When a gallium-site vacancy complexed with substitutional iron on the gallium site in wurtzite gallium nitride (charge-state-specific ground-state geometry) is calculated with HSE06 (remark: the spin is unsure; not checked against measurements), the lowest principal value of the elastic dipole (positive if it expands the crystal) (charge 0) is 3.5 eV, the middle principal value of the elastic dipole (positive if it expands the crystal) (charge 0) is 4.6 eV and the highest principal value of the elastic dipole (positive if it expands the crystal) (charge 0) is 5.4 eV.
We ran PBEsol on r²SCAN geometries on interstitial Rh in TiSi2 (Cmcm) (remark: not checked against measurements) and found that its solution energy (against bulk Rh) is 0.60 eV.
When Cl migration by the interstitial mechanism in Ti2N (P42/mnm) (at rest Cl takes a site of N and pushes that atom out, in the fastest direction, along [001], under 1 bar each of HCl and H2, as if the solution stayed dilute and no compound formed) is calculated with RPBE + harmonic transition-state theory on rescaled r²SCAN geometries and vibrations (remark: not checked against measurements; the lowest interstitial has a host atom off its site, which may take a high barrier to reach; in the undisturbed crystal it would dissolve less, bind to vacancies more strongly and perhaps move faster; one saddle of the network is mostly a move of host atoms, with an assumed prefactor; reaching this path from the most stable site may cost more), the log10 of the permeability in atoms/(m s) (100 °C) is -27.9, the log10 of the permeability in atoms/(m s) (400 °C) is -8.1 and the log10 of the permeability in atoms/(m s) (800 °C) is 1.2.
When an O atom (bonded to 1 Ga and 2 Zn; 3.03 Å from the defect) at interstitial H (charge -1; as H on metal; nearest metals Zn at 1.6 Å, Zn at 1.8 Å, Ga at 3.1 Å, Ga at 3.2 Å and Zn at 3.3 Å) in amorphous Ga-Zn mixed oxide with a molar Ga-to-Zn ratio of 1:1 is calculated with r2SCAN (remark: not checked against measurements; a learned potential made the glass; usually not the lowest form at this charge; without the cell's charged background, about 0.2 eV higher per unit of positive charge; with the core hole its sign may differ), the initial-state O 1s binding-energy shift (relative to its element's mean in the defect-free film) is -0.36 eV and the initial-state O 1s binding-energy shift (relative to the same atom without the defect) is -0.03 eV.
We ran HSE06 on r²SCAN+rVV10 geometries on an isolated slab with 2 metal-atom layers built from bulk P21/c Hf₀.₅Zr₀.₅O₂ in the (001) orientation (hafnium planes alternating with zirconium planes, each surface having 2 oxygen atom(s) per 27 Å² cell replaced with 2 fluorine atoms apiece) (remark: not checked against measurements) and found that its magnitude of the difference between its faces' vacuum levels is 0.05 eV.
When a surface Zr atom (bonded to 6 O, and to N of the adsorbate; 1.5 Å below the adsorbate-free surface's top heavy atom) beside the adsorbed product of the step O-Zr(NMe2)3* → O-Zr(NMe2)(NMeCH2)* + HNMe2 (earlier: Zr(NMe2)4 binds at O-H and loses NMe2 as HNMe2) on OH-terminated m-ZrO₂(-111) (4.5 bridging OH nm⁻²) (coverage = 0.75/nm2) is calculated with HSE06 ΔSCF on r²SCAN+rVV10 geometries (remark: its lab check passed, but had no case like this; the product may have lower forms; less sure for a transition metal in a compound), the core-level Zr 3d5/2 binding-energy shift (relative to the substrate's own line) is -0.05 eV.
When Zr at the Σ7 (111) twist grain boundary in fcc Cu (one solute atom per 1.16 nm²) is calculated with PBEsol (remark: the same calculation in r2SCAN missed its lab check), the segregation energy from a substitutional site in bulk Cu (negative if bound) (most stable site) is -0.56 eV.
When adsorbed CH₃CH₂O on Ir(111) with preadsorbed Cl at 7.8 atoms/nm² (1.03 nm² surface supercell) is calculated with optB88-vdW//rev-vdW-DF2 (remark: the same calculation in rev-vdW-DF2 missed its lab check on clean surfaces; the layer rearranges into a higher form than its reference, and a lower one may exist; the search may have missed a lower arrangement of the layer), the formation energy (against CH4(g), H2O(g) and H2(g)) is 1.94 eV and the change in adsorption energy from the clean surface (positive if weaker) is 0.54 eV.